First-principles data

Crystal; Symmetry; Theory; Volume [Å3/atom]
iron palladium antimonide (FePdSb4); P21/c; GGA-PBEsol; 21.2
cesium magnesium mercury arsenide (CsMg2Hg2As3); Pmmm; HSE; 27.6